Fe_Ga near the a-Al₂O₃/a-InGa₃Zn₂O₈ interface, layer: amorphous InGa₃Zn₂O₈, distance from interface 1: 0.4 Å, bonded atoms: 4 O / HISS (remark: one site in one model; includes a wider rearrangement of the stack; not converged with the cell's size; an unsure charge correction) / (+2/+1) charge transition level above the VBM of amorphous InGa₃Zn₂O₈: 1.26 eV / (+1/0) charge transition level above the VBM of amorphous InGa₃Zn₂O₈: 2.31 eV
N on O's site near the interface of amorphous HfO2 on amorphous InGa3Zn2O8, 5.5 Å into the amorphous HfO2 from interface 1, at a site bonded to 4 Hf / HISS (remark: one site in one model; a metastable level in HSE06; the same calculation in HSE06 missed its lab check) / (0/-1) charge transition level above the VBM of amorphous InGa₃Zn₂O₈: 3.14 eV